At the GGA-PBEsol level, InAlPAs in P3m1, trigonal ((0001)-plane biaxial strain: -1.2%) shows an E_strained − E_unstrained of 3.337 meV per atom and an avg. in-plane stress (+ = tension) of -1.862 GPa.